{"formula": "initially bare α-quartz SiO2(0001), closed by siloxane bridges, after replacing 7.0 O per nm² by 2 Cl each", "case": "reaction O(surface) + 2 HCl(g) → 2 Cl(surface) + H2O(g), 1.44 nm² cell", "xc": "(RPA+rSE)@PBEsol//r2SCAN+rVV10", "remark": "not checked against measurements; a rebuilt layer, which a real surface needn't reach", "mean reaction energy (from zero up to this coverage) [eV]": 0.23}
{"formula": "amorphous InGaZnO4", "case": "Ga atom (neighbours O at 1.84, 1.84 and 1.86 Å; nearest metal Zn at 2.80 Å; 1.63 Å from the defect) with the most spin in its sphere at an O vacancy (charge +1; the missing O was bonded to 2 Ga and 2 Zn; nearest metals Ga at 1.6 Å, Zn at 1.9 Å, Zn at 2.4 Å, Ga at 2.4 Å and Zn at 3.5 Å)", "xc": "LAK on r2SCAN geometries", "remark": "not checked against measurements; a learned potential made the glass; the isotropic part lacks core polarization; this form is never the stable one in HSE06", "isotropic ⁶⁹Ga hyperfine coupling [MHz]": 1103, "principal ⁶⁹Ga hyperfine value (smallest in size) [MHz]": 1037, "principal ⁶⁹Ga hyperfine value (middle in size) [MHz]": 1041, "principal ⁶⁹Ga hyperfine value (largest in size) [MHz]": 1230}
{"formula": "bare m-HfO₂(-111) with adsorbed H₂", "case": "non-dissociative adsorption, θ = 0.76 nm⁻²", "xc": "RPBE-D3//r2SCAN+rVV10", "adsorption energy (negative if bound) [eV]": -0.12}
{"formula": "HCOOH* → COOH* + H* on EtCp-precovered Ru(0001) (1.9 EtCp/nm²)", "case": "A = 1.59 nm²", "xc": "RPBE//rev-vdW-DF2", "remark": "not checked against measurements", "reaction energy (each species adsorbed separately) [eV]": -0.50}
{"formula": "diamond cubic Si", "case": "H interstitial complexed with a substitutional Ge impurity, spin magnetic moments of 1 and 0 μB in charge states 0 and -1, respectively, metastable in charge state 0", "xc": "DD-r2SCAN", "remark": "one charge is never the lowest (negative U); such values missed their lab check", "emission width at 0 K (electron capture at charge 0) [eV]": 0.13, "emission width at 0 K (hole capture at charge -1) [eV]": 0.10}